First-principles data

Ti<sub>4</sub>CN<sub>2</sub> (space group P1)
functional: HSE06
remark: doubtful: it includes the strain energy of another functional's geometry
energy of formation: -1.40 eV/atom

Lu<sub>3</sub>NiGa<sub>2</sub>Ge<sub>3</sub> (space group P-62m)
functional: HSE06
remark: doubtful: it includes the strain energy of another functional's geometry
energy of formation: -0.60 eV/atom

zircon-type ScAsO4 (space group I41/amd)
functional: MACE-MPA-0 (machine-learned potential)
energy of formation: -2.40 eV/atom

AgAu<sub>7</sub>CuSn<sub>2</sub> (space group Cm)
functional: PET-OMat-S (machine-learned potential)
energy of formation: -0.06 eV/atom

SrCuCl4 (space group I4/mcm)
functional: vdW-DF2
remark: doubtful: it includes the strain energy of another functional's geometry
energy of formation: -1.73 eV/atom

RbMnCl3 (space group P4/mbm)
functional: PBEsol
remark: not the ground state
energy of formation: -1.46 eV/atom
measured: RbMnCl3 (hexagonal, hexagonal BaTiO3 type, P63/mmc): formation enthalpy = -224.7 kcal/mol (298 K, solution calorimetry)

La3Pt4ZnCd3 (space group Cm)
functional: GAM
remark: doubtful: it includes the strain energy of another functional's geometry
energy of formation: -0.52 eV/atom

Nb2IrPd (space group P4/mmm)
functional: LDA
remark: doubtful: it includes the strain energy of another functional's geometry
energy of formation: -0.45 eV/atom